First-principles data

1. α-Al2O3 (0001) (hydroxylated, bridging OH: 15.3 nm⁻²), Cr atom (in C5CrO5; bonded to 5 C, and to O of the surface) of the adsorbed product of the step Cr(CO)6 → Cr(CO)5* + CO, coverage 0.73 per nm²: r2SCAN ΔSCF on r2SCAN+rVV10 geometries (remark: not checked against measurements; the product may have lower forms; less sure for a transition metal in a compound) core-level Cr 2p3/2 binding-energy shift (relative to Cr bonded to 6 C in gaseous Cr(CO)6) -2.06 eV, initial-state part of the Cr 2p3/2 shift (relative to Cr bonded to 6 C in gaseous Cr(CO)6) -1.22 eV, final-state (screening) part of the Cr 2p3/2 shift (relative to Cr bonded to 6 C in gaseous Cr(CO)6) -0.84 eV